Simulation summary

| Crystal | Functional | Calculated direct band gap [eV] | expt. |
|---|---|---|---|
| ReO3-type WO3 | HSE06@PBE | 3.172 | WO3 (P21/c): smallest direct gap 3.5 eV (direct optical gap, photoelectrochemical) |